First-principles data

Compound	Space group	System	Method	Remark	mh* (harmonic average over directions) [m_0]
Ba₃HfF₁₀	Pmmm, No. 47	-	PBE	doubtful	2.485
ordered AgTa₀.₅Nb₀.₅O₃	R3̄, No. 148	-	PBE	-	1.804
Sn2Ge3SiN8	Pm	+2% biaxial strain in the (001) plane	PBE	doubtful	2.008
ordered ZnS₀.₅Se₀.₅	P4̄m2, No. 115	ε_biax = +1.5% in the (001) plane	GLLB-SC	-	0.332